{"formula": "AuSr₄Zn₃", "sg": "Pmm2", "case": "(001)-plane biaxial strain: -1%", "xc": "PET-MAD-S 1.6 (machine-learned potential)", "E(ε) − E(0) [meV/atom]": 0.411, "mean in-plane normal stress in the tension-positive convention [GPa]": -0.066}
{"formula": "Ca₅Cd", "sg": "C2/m", "xc": "PET-OMat-S (machine-learned potential)", "atomic volume [Å³/atom]": 37.8}
{"formula": "TiO2-II", "sg": "Pbcn", "xc": "r²SCAN", "elastic Debye temperature θD [K]": 728.3, "measured": "TiO2 (rutile, P42/mnm): Debye temperature 760 K"}
{"formula": "C₈H₆S₂", "sg": "P2₁/c", "case": "uniaxial strain ∥ [001]: +1.5%", "xc": "r2SCAN+D3(BJ)", "remark": "doubtful", "electron effective mass m* [m0]": 2.84}
{"formula": "Br₂Cl₄K₂Mn", "sg": "I4/mmm", "case": "uniaxially strained by +2.4% along [001], zero transverse strain", "xc": "PBEsol+DMFT", "max. long-lived d moment (PM state) [μ_B]": 3.262, "largest instantaneous d-shell magnetic moment [μ_B]": 3.474}
{"formula": "F₆Fr₂Ni", "sg": "Fm3̄m", "xc": "PET-MAD-S 1.6 (machine-learned potential)", "lowest optical phonon frequency at Γ (imaginary shown as negative) [cm^-1]": 61.18}
{"formula": "Si3GeC4", "sg": "Amm2", "xc": "r2SCAN0", "calculated energy band gap [eV]": 3.78}
{"formula": "AlMg₂Pd", "sg": "P6₃/mmc", "xc": "HISS", "calculated energy band gap [eV]": 0.00}